According to r2SCAN molecular dynamics, one impact of a neutral 50 eV Ar atom on monoclinic HfO2(-111) after chlorination, with terminal and bridging Cl densities of 2.3 and 6.9 per nm² (incident along the normal, aimed at a point 0.1 Å from the middle of the widest gap between the top atoms, on a line that passes 0.14 Å from O 0.6 Å below the top and 1.89 Å from Hf 0.1 Å below the top, slab at 0 K, depths below the host's highest atom, negative above it) (remark: one trajectory, not a mean) has a kinetic energy of the substrate at t = 26.9 fs of 2.24 eV, a kinetic energy of the substrate at t = 30.2 fs of 6.80 eV, a kinetic energy of the substrate at t = 62.5 fs of 20.17 eV, a kinetic energy of the substrate at t = 102.2 fs of 11.55 eV, a kinetic energy of the substrate at t = 207.8 fs of 12.10 eV and a kinetic energy of the substrate at t = 330.8 fs of 11.63 eV.
At the rev-vdW-DF2 level, the band of the skeletal bend at C bonded to three C and Ru (the 2nd highest in wavenumber of 3 such; 2 modes per cell) at the reacting site after the step Ru(dmbd)(CO)3 → Ru(dmbd)(CO)2* + CO* (dmbd = 2,3-dimethylbutadiene) on bare Mo(110) surface (1.1 nm² cell) (remark: not checked against measurements; the product may have lower forms) shows a per-cell infrared absorption intensity for light polarized normal to the surface of 0.6 km/mol.
At the ωB97M-V/SMD//B3LYP-D4 level, aqueous Si-N scission with the HF/H3O⁺ pair as the etchant (SiF3-N(CH3)SiH3 cluster for SiCN) (3 further explicit waters, etchant at 1 mol/L, its parts already together, an alternative to the lowest path found, associative path) (remark: this method missed its lab check; rough, as a constrained structure stands in for a saddle; ωB97M-V's Si-N barriers are far below those from measured etch rates) shows a Gibbs free energy barrier at 25 °C (largest rise from the reactants or any preceding minimum) of 54.2 kJ/mol.
At the DFT-r2SCAN level, an O atom (bonded to 3 Ga; 2.38 Å from the defect) at an O vacancy (charge 0; the missing O was bonded to 4 Ga; nearest metals Ga at 1.2 Å, Ga at 1.7 Å, Ga at 2.2 Å, Ga at 2.5 Å and Ga at 3.5 Å) in Ga2O3 in the amorphous phase (remark: not checked against measurements; a learned potential made the glass; with the core hole its sign may differ) shows an initial-state ΔBE(O 1s) vs. the O mean in the defect-free film of 0.13 eV and an initial-state contribution to the O 1s binding energy shift, referenced to the same atom with no defect present of 0.42 eV.